DFT results

crystal & space group & method & remark & result \\
\hline
VAg$_3$Te$_4$ & P-43m, #215 & AM05 & - & elastic modulus C$_{44}$ 7.53 GPa; VRH Poisson's ratio 0.308; longitudinal sound velocity v$_l$ (polycrystalline) 2.375 km s⁻¹; aggregate shear-wave velocity V$_S$ 1.252 km s⁻¹; Debye characteristic temperature from elastic data 131.8 K \\
AuPdBa$_2$P$_2$ & P-6m2, #187 & PBEsol & - & elastic modulus C$_{44}$ 31.84 GPa; VRH Poisson's ratio 0.291; longitudinal sound velocity v$_l$ (polycrystalline) 4.023 km s⁻¹; aggregate shear-wave velocity V$_S$ 2.183 km s⁻¹; Debye characteristic temperature from elastic data 250.8 K \\
CaSb2HfO6 & R3 & MACE-MPA-0 (machine-learned potential) & - & elastic modulus C$_{44}$ 16.38 GPa; VRH Poisson's ratio 0.284; longitudinal sound velocity v$_l$ (polycrystalline) 3.827 km s⁻¹; aggregate shear-wave velocity V$_S$ 2.100 km s⁻¹; Debye characteristic temperature from elastic data 271.6 K \\
AgMgSr$_4$ & P4/mmm, #123 & MACE-MPA-0 (machine-learned potential) & - & elastic modulus C$_{44}$ 12.21 GPa; VRH Poisson's ratio 0.256; longitudinal sound velocity v$_l$ (polycrystalline) 3.089 km s⁻¹; aggregate shear-wave velocity V$_S$ 1.770 km s⁻¹; Debye characteristic temperature from elastic data 170.1 K \\
ordered CuCd$_{0.5}$Zn$_{0.5}$O$_2$ & I-42m, #121 & r2SCAN & - & elastic modulus C$_{44}$ 22.86 GPa; VRH Poisson's ratio 0.357; longitudinal sound velocity v$_l$ (polycrystalline) 5.506 km s⁻¹; aggregate shear-wave velocity V$_S$ 2.598 km s⁻¹; Debye characteristic temperature from elastic data 391.2 K \\
YCu3P & P4mm & PET-OMat-S (machine-learned potential) & - & elastic modulus C$_{44}$ 60.95 GPa; VRH Poisson's ratio 0.297; longitudinal sound velocity v$_l$ (polycrystalline) 5.157 km s⁻¹; aggregate shear-wave velocity V$_S$ 2.773 km s⁻¹; Debye characteristic temperature from elastic data 369.9 K \\
PbCdCuAgSe$_4$ & I-4, #82 & PET-OMat-S (machine-learned potential) & - & elastic modulus C$_{44}$ 19.95 GPa; VRH Poisson's ratio 0.361; longitudinal sound velocity v$_l$ (polycrystalline) 3.265 km s⁻¹; aggregate shear-wave velocity V$_S$ 1.524 km s⁻¹; Debye characteristic temperature from elastic data 168.5 K \\
HfNbCSn & P-6m2, #187 & PET-MAD-S 1.6 (machine-learned potential) & - & elastic modulus C$_{44}$ 98.36 GPa; VRH Poisson's ratio 0.254; longitudinal sound velocity v$_l$ (polycrystalline) 4.820 km s⁻¹; aggregate shear-wave velocity V$_S$ 2.769 km s⁻¹; Debye characteristic temperature from elastic data 359.1 K \\
HfPd2In & Fm-3m & HSE06 & - & elastic modulus C$_{44}$ 72.15 GPa; VRH Poisson's ratio 0.370 \\
Ru6AlSi & P4/mmm & PET-OMat-S (machine-learned potential) & - & elastic modulus C$_{44}$ 68.03 GPa; VRH Poisson's ratio 0.403; longitudinal sound velocity v$_l$ (polycrystalline) 5.446 km s⁻¹; aggregate shear-wave velocity V$_S$ 2.196 km s⁻¹; Debye characteristic temperature from elastic data 308.7 K \\
Zn$_3$Cd$_3$S$_5$Se & P3m1, #156 & PET-OMAD-S (machine-learned potential) & - & elastic modulus C$_{44}$ 19.08 GPa; VRH Poisson's ratio 0.344; longitudinal sound velocity v$_l$ (polycrystalline) 4.445 km s⁻¹; aggregate shear-wave velocity V$_S$ 2.166 km s⁻¹; Debye characteristic temperature from elastic data 256.8 K \\
SnCu$_2$Ca & R-3m, #166 & PET-MAD-S 1.6 (machine-learned potential) & - & elastic modulus C$_{44}$ 16.99 GPa; VRH Poisson's ratio 0.276; longitudinal sound velocity v$_l$ (polycrystalline) 4.050 km s⁻¹; aggregate shear-wave velocity V$_S$ 2.254 km s⁻¹; Debye characteristic temperature from elastic data 271.2 K \\
ordered InP$_{0.25}$As$_{0.5}$Sb$_{0.25}$ & I-4, #82 & PBEsol & - & elastic modulus C$_{44}$ 33.82 GPa; VRH Poisson's ratio 0.296; H$_V$ (empirical estimate) 3.870 GPa; longitudinal sound velocity v$_l$ (polycrystalline) 4.021 km s⁻¹; aggregate shear-wave velocity V$_S$ 2.166 km s⁻¹; Debye characteristic temperature from elastic data 234.5 K \\
In$_3$Co$_2$Ni & P4/mmm, #123 & HSE12s & doubtful & elastic modulus C$_{44}$ 55.82 GPa; VRH Poisson's ratio 0.303; longitudinal sound velocity v$_l$ (polycrystalline) 4.161 km s⁻¹; aggregate shear-wave velocity V$_S$ 2.211 km s⁻¹; Debye characteristic temperature from elastic data 287.6 K \\
Bi$_2$Mg$_4$O & I4/mmm, #139 & MACE-MPA-0 (machine-learned potential) & - & elastic modulus C$_{44}$ 22.03 GPa; VRH Poisson's ratio 0.234; longitudinal sound velocity v$_l$ (polycrystalline) 3.546 km s⁻¹; aggregate shear-wave velocity V$_S$ 2.091 km s⁻¹; Debye characteristic temperature from elastic data 252.9 K \\
Pd$_4$TaW & P4/mmm, #123 & PET-OMAD-S (machine-learned potential) & - & elastic modulus C$_{44}$ 106.4 GPa; VRH Poisson's ratio 0.325; longitudinal sound velocity v$_l$ (polycrystalline) 4.809 km s⁻¹; aggregate shear-wave velocity V$_S$ 2.450 km s⁻¹; Debye characteristic temperature from elastic data 330.5 K \\
Ga$_4$C$_3$ & R-3m, #166 & MACE-MPA-0 (machine-learned potential) & - & elastic modulus C$_{44}$ 56.71 GPa; VRH Poisson's ratio 0.313; longitudinal sound velocity v$_l$ (polycrystalline) 6.149 km s⁻¹; aggregate shear-wave velocity V$_S$ 3.210 km s⁻¹; Debye characteristic temperature from elastic data 461.6 K \\
AlZnRhIr & F-43m, #216 & LDA & - & elastic modulus C$_{44}$ 130.9 GPa; VRH Poisson's ratio 0.287; longitudinal sound velocity v$_l$ (polycrystalline) 5.599 km s⁻¹; aggregate shear-wave velocity V$_S$ 3.059 km s⁻¹; Debye characteristic temperature from elastic data 432.2 K \\
ordered Mg$_{1.5}$Zn$_{0.5}$Au & P4/mmm, #123 & PET-OMAD-S (machine-learned potential) & - & elastic modulus C$_{44}$ 54.05 GPa; VRH Poisson's ratio 0.320 \\
SrMg2ZnGa & I4mm & PET-OMAD-S (machine-learned potential) & - & elastic modulus C$_{44}$ 27.31 GPa; VRH Poisson's ratio 0.315 \\
GaBaPO & P3m1, #156 & MACE-MPA-0 (machine-learned potential) & - & elastic modulus C$_{44}$ 32.69 GPa; VRH Poisson's ratio 0.294; longitudinal sound velocity v$_l$ (polycrystalline) 4.237 km s⁻¹; aggregate shear-wave velocity V$_S$ 2.290 km s⁻¹; Debye characteristic temperature from elastic data 272.1 K \\
AuSc$_2$Mg & Fm-3m, #225 & HSE06 & - & elastic modulus C$_{44}$ 62.39 GPa; VRH Poisson's ratio 0.270; longitudinal sound velocity v$_l$ (polycrystalline) 4.689 km s⁻¹; aggregate shear-wave velocity V$_S$ 2.633 km s⁻¹; Debye characteristic temperature from elastic data 318.3 K \\
SrGeN$_2$ & I-42d, #122 & PET-OMat-S+D3(BJ) (machine-learned potential) & - & elastic modulus C$_{44}$ 73.09 GPa; VRH Poisson's ratio 0.287; longitudinal sound velocity v$_l$ (polycrystalline) 5.930 km s⁻¹; aggregate shear-wave velocity V$_S$ 3.243 km s⁻¹; Debye characteristic temperature from elastic data 443.1 K \\
Al$_3$CuRu$_2$W$_2$ & P4mm, #99 & PET-MAD-S 1.6 (machine-learned potential) & - & elastic modulus C$_{44}$ 85.91 GPa; VRH Poisson's ratio 0.325; longitudinal sound velocity v$_l$ (polycrystalline) 5.012 km s⁻¹; aggregate shear-wave velocity V$_S$ 2.552 km s⁻¹; Debye characteristic temperature from elastic data 349.6 K \\
ordered Mg$_{0.4}$Zn$_{0.6}$O & I-4m2, #119 & PET-OMat-S+D3(BJ) (machine-learned potential) & - & elastic modulus C$_{44}$ 67.02 GPa; VRH Poisson's ratio 0.350; longitudinal sound velocity v$_l$ (polycrystalline) 6.463 km s⁻¹; aggregate shear-wave velocity V$_S$ 3.103 km s⁻¹; Debye characteristic temperature from elastic data 453.0 K \\
ordered MgS$_{0.5}$Se$_{0.25}$Te$_{0.25}$ & I-42m, #121 & SevenNet-l3i5 (machine-learned potential) & - & elastic modulus C$_{44}$ 23.98 GPa; VRH Poisson's ratio 0.327; longitudinal sound velocity v$_l$ (polycrystalline) 4.839 km s⁻¹; aggregate shear-wave velocity V$_S$ 2.455 km s⁻¹; Debye characteristic temperature from elastic data 274.8 K \\
GeBiTe3 & P-31m & LDA & - & elastic modulus C$_{44}$ 15.34 GPa; VRH Poisson's ratio 0.274 \\
VHfI$_6$ & P-31m, #162 & rVV10 & not the ground state & elastic modulus C$_{44}$ 5.28 GPa; largest on-site spin moment 2.567 μ_B; VRH Poisson's ratio 0.266 \\
In4Te2SeS & R3m & PET-MAD-S 1.6+D3(BJ) (machine-learned potential) & - & elastic modulus C$_{44}$ 11.43 GPa; VRH Poisson's ratio 0.265 \\
SnSc$_2$ZnN$_4$ & I-4, #82 & MACE-MPA-0 (machine-learned potential) & - & elastic modulus C$_{44}$ 57.57 GPa; VRH Poisson's ratio 0.350; longitudinal sound velocity v$_l$ (polycrystalline) 6.143 km s⁻¹; aggregate shear-wave velocity V$_S$ 2.948 km s⁻¹; Debye characteristic temperature from elastic data 406.5 K \\
Si3Ge2Sn & I-4m2 & PET-MAD-S 1.6 (machine-learned potential) & - & elastic modulus C$_{44}$ 49.82 GPa; VRH Poisson's ratio 0.259; H$_V$ (empirical estimate) 6.152 GPa; longitudinal sound velocity v$_l$ (polycrystalline) 5.487 km s⁻¹; aggregate shear-wave velocity V$_S$ 3.130 km s⁻¹; Debye characteristic temperature from elastic data 363.2 K \\
Cs$_3$F$_2$Br & P-3m1, #164 & SevenNet-0+D3(BJ) (machine-learned potential) & - & elastic modulus C$_{44}$ 10.66 GPa; VRH Poisson's ratio 0.279; longitudinal sound velocity v$_l$ (polycrystalline) 2.622 km s⁻¹; aggregate shear-wave velocity V$_S$ 1.452 km s⁻¹; Debye characteristic temperature from elastic data 149.8 K \\